amorphous hydrogenated silicon nitride (SiN:H) with 20 atomic percent hydrogen (simulation cell Si44N62H26), reaction Si-H + H2 → Si-H + H2 of one molecule with one Si-H bond, at one 1.47 Å bond picked as typical, with the attacked Si bonded to 1 H and 3 N, and the leaving H to 1 Si, in the product by r²SCAN+rVV10 (remark: the glass is a bond-switching model) → d(Si–H) between the attacked atom and the attacking atom from the molecule 1.47 Å
amorphous SiCN:H dielectric whose H atomic fraction is 39% (represented by Si36N22C28H54), reaction Si-CH3 + H2 → Si-H + CH4 of one molecule with one Si-CH3 bond, at one 1.86 Å bond picked for a low transition state, with the attacked Si bonded to 3 N and 1 C, and the leaving C to 3 H and 1 Si at angles of 109°, 112° and 113° to the bond, in the product by r²SCAN+rVV10 (remark: the glass is a bond-switching model) → d(Si–H) between the attacked atom and the attacking atom from the molecule 1.48 Å